DFT results

| formula | symmetry | system | theory | remark | result |
|---|---|---|---|---|---|
| LaSbO4 | C2/c | Sr substituting for La, 1 in 8 | PBEsol | - | total spin moment ms of the cell 1 μ_B; max. atomic spin moment ms 0.116 μ_B |
| CaTiGeO₅ | C2/c | substitutional vanadium on the titanium site, 1 out of 4 | r2SCAN | - | total spin moment ms of the cell 1 μ_B; max. atomic spin moment ms 0.842 μ_B |
| NaNpCO₅ | Pmn2₁ | V_O⁰ defect (site 3 of 4), 32 atoms per supercell | PBEsol | - | total spin moment ms of the cell 10 μ_B |
| RbCaVCl₆ | P312 | Caᵢ⁰ defect, 27 atoms per supercell | Hartree-Fock | - | total spin moment ms of the cell 8 μ_B; max. atomic spin moment ms 2.495 μ_B |
| SnPtO₄ | P2/m | substitutional vanadium on the tin site, 1 out of 4 | SCAN+rVV10 | - | total spin moment ms of the cell 1 μ_B; max. atomic spin moment ms 1.036 μ_B |
| anticotunnite Li₂O | - | Re_Li defect (3-fold site), 12.5% Re doping | r²SCAN+D3(BJ)-ATM | doubtful: the moment doesn't fit the electron count, so bands are partly filled on this k-mesh | total spin moment ms of the cell 0.777 μ_B; max. atomic spin moment ms 0.465 μ_B |
| InGaTe₂ | - | Pb_In defect in a sheet, 1 out of 9 | LDA | doubtful | total spin moment ms of the cell 0.001 μ_B; max. atomic spin moment ms 0.000 μ_B |
| Ga2S2Se | I41md | Hg substituting for Ga, 1 in 12 | r²SCAN+D3(BJ) | doubtful: the moment doesn't fit the electron count, so bands are partly filled on this k-mesh | total spin moment ms of the cell 0.869 μ_B; max. atomic spin moment ms 0.227 μ_B |
| LiLa₂FeO₆ | R3̄ | Ra_La defect, 1 out of 8 | HLE16 | not the ground state | total spin moment ms of the cell 13 μ_B; max. atomic spin moment ms 2.815 μ_B |
| Hg₃SSeTe | Imm2 | P_S defect, 1 out of 5 | r²SCAN+D3(BJ)-ATM | doubtful | total spin moment ms of the cell 0.499 μ_B; max. atomic spin moment ms 0.084 μ_B |
| stannite Cu₂FeSnS₄ | - | Cd_Cu defect, 1 out of 8 | r2SCAN | not the ground state | total spin moment ms of the cell 15.05 μ_B; max. atomic spin moment ms 3.269 μ_B |
| BaZrN2 | I-42d | C substituting for N, 25% C | PBEsol | - | total spin moment ms of the cell 0.974 μ_B; max. atomic spin moment ms 0.413 μ_B |
| Sc₄AgCu | P4/mmm | Cd_Cu defect, 1 out of 4 | PBEsol | doubtful | total spin moment ms of the cell 6.712 μ_B |
| α-Na₃SbS₄ | - | Hᵢ⁰ defect, 32 atoms per supercell | r2SCAN | - | total spin moment ms of the cell 1 μ_B; max. atomic spin moment ms 0.205 μ_B |
| rutile SnO2 | P42/mnm | Cd substituting for Sn, 1 in 8 | r2SCAN | doubtful: the moment doesn't fit the electron count, so bands are partly filled on this k-mesh | total spin moment ms of the cell 1.876 μ_B; max. atomic spin moment ms 0.239 μ_B |
| LaYTl₂S₄ | P2/m | As_S defect (next to 2 La, 3 Tl and 1 Y), 1 out of 16 | PBEsol | doubtful: the moment doesn't fit the electron count, so bands are partly filled on this k-mesh | total spin moment ms of the cell 0.664 μ_B; max. atomic spin moment ms 0.182 μ_B |